Computed values

| Compound | Symmetry | Case | Method | Remark | Result |
|---|---|---|---|---|---|
| Ba2AuAs | R-3m | - | RPA@r2SCAN | - | energy relative to the Fm-3m structure 51.11 meV/atom |
| Sr2Ca2Mg2SbAsP2 | Cm, no. 8 | - | SOGGA | - | energy of mixing from Sr2Ca2Mg2AsP3 and Sr2Ca2Mg2Sb3As in the Cm structure 11.93 meV/atom |
| Zr-Sc-In-Al compound ZrScInAl | I4/mmm, no. 139 | - | r2SCAN | - | formation energy -0.47 eV per atom |
| Al3Rh3NiPd2Zn3 | Imm2, no. 44 | - | HSE06 | doubtful: the cell and its end members may not have kept one structure | energy of mixing from AlRhPdZn and AlRhNiZn in the F-43m structure 2.882 meV/atom |
| Ag-Bi compound Ag3Bi | Pmmn, no. 59 | - | r2SCAN | - | density 10.71 g/cm³; mean distance to the nearest neighbour 2.931 Å; lattice constant a 4.783 Å; lattice constant b 6.045 Å; lattice constant c 5.711 Å; mean distance from Bi to its 12 nearest neighbours 3.134 Å |
| vanadium nickel silicide V2NiSi | P4/mmm, no. 123 | - | SevenNet-l3i5 (machine-learned potential) | without LO-TO splitting | highest zone-center phonon frequency 342 cm⁻¹ |
| Pb4SnS5 | C2/m | - | HSE06 | - | calculated smallest direct gap 0.577 eV |
| In2Ga4NP4As | P1 | +1% biaxial strain in the (100) plane | r2SCAN | without LO-TO splitting | highest zone-center phonon frequency 530 cm⁻¹ |
| Cu-Pt compound CuPt4 | I4/m, no. 87 | -0.8% biaxial strain parallel to (001) | r2SCAN+SOC | - | density of states within about 0.2 eV of the Fermi level 1.081 states/eV per atom; energy relative to the unstrained cell 1.249 meV/atom; mean in-plane stress, positive in tension -1.709 GPa |
| La2O2BrI | P4mm | - | rev-vdW-DF2 | without LO-TO splitting | highest zone-center phonon frequency 448 cm⁻¹ |
| Mg3Zn3SeTe5 | P3m1, no. 156 | - | HSE06 | - | calculated band gap 1.60 eV |
| Pt2AuMg3 | P4/mmm | at 3 GPa | HSE06 | without LO-TO splitting | highest zone-center phonon frequency 327 cm⁻¹ |
| copper lead arsenide CuPb2As3 | Cc, no. 9 | +1.5% biaxial strain parallel to (010) | HISS+SOC | - | calculated band gap 0.00 eV |
| W-Mo-Ru compound W3Mo2Ru | P4/mmm, no. 123 | - | PBEsol | - | bulk modulus 306 GPa |
| PbS2 | Fd-3m | on the lattice of SnS2 | r2SCAN | - | lowest optical phonon at the zone centre (negative if imaginary) 25.53 cm⁻¹ |
| SiSe2O6 | P21/c, no. 14 | - | r2SCAN+D3(BJ) | doubtful | mean electron effective mass 1.44 electron masses |
| Ca-Mg-Zn-Al compound CaMgZn2Al | I-4m2, no. 119 | +1.5% biaxial strain parallel to (001) | PBEsol | - | density of states within about 0.2 eV of the Fermi level 0.488 states/eV per atom; mean in-plane stress, positive in tension 1.106 GPa |
| Ge5SSeTe3 | Cm, no. 8 | - | PBEsol | - | volume 24.0 Å³ per atom |
| chromium boride CrB4 | Immm, no. 71 | ε = +1.6% along [100], all other strain components zero | AM05 | - | calculated band gap 0.00 eV |
| Ru-Co-Ga compound RuCo2Ga | Fm-3m, no. 225 | in the unit cell of FeCo2Ga | r2SCAN | - | mean distance to the nearest neighbour 2.456 Å; mean distance from the Ru site to its 8 nearest neighbours 2.456 Å |
| La2AsN | P4/mmm, no. 123 | - | HSE06 | - | formation energy -1.18 eV per atom |
| indium oxide In2O | P63mc, no. 186 | in the unit cell of Sc2O | WC | - | density of states within about 0.2 eV of the Fermi level 0.302 states/eV per atom |
| K2TlAsBr6 | R3, no. 146 | in the unit cell of K2TlAsCl6 | PBEsol | without LO-TO splitting | highest zone-center phonon frequency 180 cm⁻¹ |
| In3Al2P2As3 | Imm2, no. 44 | [100]–[001] shear strain: +4.5% | r2SCAN | - | energy relative to the unstrained cell 7.464 meV/atom; shear stress 2.121 GPa |
| sodium lithium lanthanum phosphide NaLi2LaP2 | P-3m1, no. 164 | - | PBEsol | - | bulk modulus 54 GPa |
| ordered Rb0.5Cs2.5P | P3m1, no. 156 | - | PBEsol | - | formation energy -0.18 eV per atom |
| ordered Mg0.25Cd0.75Te | Amm2, no. 38 | - | PET-OMat-S (machine-learned potential) | - | volume 35.9 Å³ per atom |
| Al-Sn-Cu compound AlSn3Cu2 | Fmm2, no. 42 | uniaxial strain ∥ [010]: -3.6% | PBEsol | - | calculated band gap 0.00 eV |
| strontium cadmium oxide Sr2CdO3 | Immm, no. 71 | - | MN12-SX | - | calculated smallest direct gap 3.582 eV |
| Co-Mn-Ni compound CoMn3Ni4 | P4/mmm, no. 123 | - | PBEsol+DMFT | not the ground state | largest lasting moment of a d shell in the paramagnet 2.289 μB; largest instantaneous moment of a d shell 2.869 μB |
| Mg-Cu-In compound Mg3Cu2In | P4/mmm, no. 123 | +1.5% biaxial strain parallel to (001) | MS0 | - | calculated band gap 0.00 eV |
| EuAg2GaGe | I4mm | - | HSE06 | - | density of states within about 0.2 eV of the Fermi level 0.323 states/eV per atom; spin polarisation near the Fermi level -0.72 %; shear modulus (Hill average) 31.24 GPa; Young's modulus (Hill average) 80.28 GPa; elastic constant C11 114.9 GPa; elastic constant C12 12.76 GPa |